DFT results

Compound & Symmetry & Case & expt. & Method & Lattice parameter a [angstrom] & c-axis length [angstrom] & Theoretical density [g/cm³] & Average nearest-neighbor distance ⟨d$_{NN}$⟩ [angstrom] & Smallest first-neighbour distance of xenon [angstrom] & Maximum first-shell Xe–neighbour separation r$_{max}$ [angstrom] \\
\hline
XeF2 & I4/mmm & at 4 GPa & XeF2 (body-centered tetragonal, I4/mmm) at ambient pressure: a = 4.315, c = 6.995 Å; XeF2 (body-centred tetragonal, I4/mmm) at ambient pressure: density 4.32 g/cm³ (298 K) & HSE06+D3 & 3.984 & 6.923 & 5.117 & 1.992 & 1.992 & 1.992 \\